At the DFT (r2SCAN) level, rhombohedral Cd₂LiIO₆ (space group R-3) shows a quadrupole coupling size (O) of 8.18 MHz and a highest NQR line (O) of 2.42 MHz.

At the DFT (r2SCAN) level, tetragonal GaFe₅Ti₂B₂ (space group P4/mbm) shows a quadrupole coupling size (Ga) of 3.37 MHz, a highest NQR line (Ga) of 1.68 MHz, a field gradient Vzz (B) of -0.33 ×10²¹ V/m², a field gradient's asymmetry (B) of 0.43, a quadrupole coupling size (B) of 0.324 MHz and a highest NQR line (B) of 0.167 MHz.

At the DFT (r2SCAN) level, orthorhombic La₂LiHO₃ (space group Immm) shows a quadrupole coupling size (La) of 52.6 MHz, a highest NQR line (La) of 10.3 MHz, a field gradient Vzz (H) of 0.20 ×10²¹ V/m², a field gradient's asymmetry (H) of 0.16, a quadrupole coupling size (H) of 0.014 MHz and a highest NQR line (H) of 0.011 MHz.

According to DFT (r2SCAN), tetragonal BiNd₂O₂ (space group I4/mmm) has a quadrupole coupling size (O) of 0.537 MHz and a highest NQR line (O) of 0.161 MHz.

At the DFT (r2SCAN) level, orthorhombic Rh₅Cr₂Ge (space group Pbam) shows a quadrupole coupling size (Ge) of 27.0 MHz and a highest NQR line (Ge) of 4.48 MHz.

According to DFT (r2SCAN), Co2AlSi (space group P4/mmm) has a quadrupole coupling size (Al) of 3.96 MHz, a highest NQR line (Al) of 1.19 MHz, a field gradient Vzz (Si) of 1.36 ×10²¹ V/m² and a field gradient's asymmetry (Si) of 0.00.

At the DFT (r2SCAN) level, tetragonal MoSrO₄ shows a quadrupole coupling size (Mo) of 2.70 MHz, a highest NQR line (Mo) of 0.811 MHz, a field gradient Vzz (O) of 2.48 ×10²¹ V/m², a field gradient's asymmetry (O) of 0.41, a quadrupole coupling size (O) of 1.54 MHz and a highest NQR line (O) of 0.447 MHz.

At the r2SCAN+rVV10 level, orthorhombic MgH₄S₂I₂ (space group Cmm2) shows a quadrupole coupling size (H) of 0.137 MHz, a highest NQR line (H) of 0.107 MHz, a field gradient Vzz (S) of -19.1 ×10²¹ V/m², a field gradient's asymmetry (S) of 0.68, a quadrupole coupling size (S) of 32.1 MHz and a highest NQR line (S) of 17.2 MHz.

According to r2SCAN+rVV10, monoclinic BaGeSe₃ (space group C2/m) has a quadrupole coupling size (Ge) of 27.1 MHz and a highest NQR line (Ge) of 4.17 MHz.

According to DFT (r2SCAN), Tl2SeCl2F4 (space group I4/mmm) has a quadrupole coupling size (Cl) of 32.2 MHz, a highest NQR line (Cl) of 16.1 MHz, a field gradient Vzz (F) of 12.6 ×10²¹ V/m² and a field gradient's asymmetry (F) of 0.09.

According to DFT (r2SCAN), La2ScPt2 (space group P4/mbm) has a quadrupole coupling size (Sc) of 14.6 MHz and a highest NQR line (Sc) of 3.14 MHz.

According to r2SCAN+U, monoclinic Mn₂CuRb₃Cl₉ (space group C2/m) has a quadrupole coupling size (Mn) of 15.4 MHz and a highest NQR line (Mn) of 4.61 MHz.